Q: What does DD-PBE0 on HSE06 geometries give for Zn_Al–Vac_N in wurtzite AlN (charge -1, spin 1/2, about Cs symmetry, nucleus: Al with 4 N at 1.87 to 1.90 Å, 5.9 Å from the atom with the most spin, mean of 2 alike)?
A: The quadrupole coupling eQVzz/h of ²⁷Al is 2.57 MHz and the net spin on the atom (in its Voronoi cell) is 0.007 electrons.

Task: estimate the optB88-vdW//rev-vdW-DF2 result for the reaction Ru(dmbd)(CO)3* → Ru(CH3C(CH)C(CH2)CH3)(CO)3* + H* on Al/Ru-terminated RuAl(110) (dmbd: 2,3-dimethylbutadiene) (remark: the same calculation in rev-vdW-DF2 missed its lab check).
Answer: activation barrier from the adsorbed reactant 0.31 eV and energy of the transition state relative to the gas-phase reactant -2.52 eV

Task: estimate the G0W0@ωB97X-D3(BJ)//ωB97X-D3(BJ) result for gaseous SeMe(OSiMe3) (name: methyl(trimethylsiloxo)selenium).
Answer: binding energy of occupied level 7 (counted from the highest, with levels of like energy grouped) 13.5 eV, binding energy of occupied level 8 (counted from the highest, with levels of like energy grouped) 14.0 eV, binding energy of occupied level 9 (counted from the highest, with levels of like energy grouped) 14.4 eV, binding energy of occupied level 10 (counted from the highest, with levels of like energy grouped) 14.5 eV, binding energy of occupied level 11 (counted from the highest, with levels of like energy grouped) 15.0 eV and binding energy of occupied level 12 (counted from the highest, with levels of like energy grouped) 16.2 eV

Q: What does rev-vdW-DF2 give for SiH2Cl2 adsorbed on Si-terminated IrSi(011) (axes b < a < c) precovered with 2.5 CH2CHCH2 per nm² (in-plane cell area 1.57 nm²) (remark: this method missed its lab check on clean surfaces; an adsorbed state may be short-lived)?
A: The change in adsorption energy from the clean surface (positive if weaker) is 0.07 eV.